First-principles data

Crystal & Space group & System & Method & Remark & Work function φ [eV] \\
\hline
Ca2LaY(110) surface & P4mm, tetragonal & slab thickness = 5.3 Å & GGA-PBEsol & - & 2.86 \\
BaPdP & - & (11-20)-oriented film, film thickness ~8 Å, plane indexed on the ordered lattice, La replacing the outermost Ba atoms & BEEF-vdW & - & 4.00 \\
ScHfIrCu & F-43m & (110) surface, 11.4 Å film & HSE & - & 3.91 \\
RhPt2Ga2(10-11) surface & P-3m1, trigonal & slab thickness = 8.8 Å & r2SCAN+SOC & - & 5.11 \\
ScHfIr2 & I4/mmm & (100) surface, 4.4 Å film & optB88-vdW & - & 4.27 \\
Sc3Ga & P63/mmc & (0001) surface, 9.8 Å film & GGA-PBEsol & - & 3.75 \\
Rh5Ni & - & (110)-oriented film, ≈8-Å-thick layer, film plane {100} in the underlying cubic frame, outermost Ni exchanged for Pt & HISS & - & 5.46 \\
Ba3In4Ge2(010) surface & C2/m, monoclinic & slab thickness = 7.1 Å & HISS & - & 3.06 \\
AgInBi(001) surface & Immm, orthorhombic & slab thickness = 5.9 Å & r²SCAN & - & 4.21 \\
CaScSe2(10-10) surface & R-3m, rhombohedral & slab thickness = 5.7 Å & SOGGA & - & 3.31 \\
Pd2Ni & I4/mmm & (100) surface, 5.4 Å film & HSEsol & doubtful & 4.78 \\
InSnSb & R3m & (11-20) surface, 8.5 Å film & r2SCAN+SOC & - & 4.42 \\
Fe6Co(0001) surface & R-3m, rhombohedral & slab thickness = 5.7 Å & GGA-PBEsol & - & 4.17 \\
SrMgAu(010) surface & Pnma, orthorhombic & slab thickness = 8.9 Å & HSE & - & 3.02 \\
Pd6Sn2Si & - & (10-10)-oriented film, film thickness ~12 Å, plane indexed on the ordered lattice, Ag replacing the outermost Pd atoms & HSE & - & 4.38 \\
Rb2TcCl2Br4(101) surface & I4/mmm, tetragonal & slab thickness = 5.8 Å & LDA & - & 5.07 \\